First-principles data

Q: What does an independent-particle absorption spectrum with spin-orbit coupling (PBE, with HSE06's shift) give for anti-CdCl2-type Cs2O [R-3m] (gap: HSE06, wavelength: 589, thickness: 500)?
A: The calculated energy of the absorption threshold above the fundamental gap, including spin–orbit interaction is 0.68 eV, the difference in optical absorption threshold between polarizations including spin-orbit interaction is 0.32 eV, the absorption coefficient at 589 nm with SOC is 0.00 per μm, the solar cell efficiency limit η<sub>max</sub> at 500 nm absorber thickness including spin-orbit interaction is 3.9 %, the real part of the complex refractive index at 589 nm including spin-orbit effects is 2.20 and the double refraction at a wavelength of 589 nm with spin-orbit effects included is 0.009.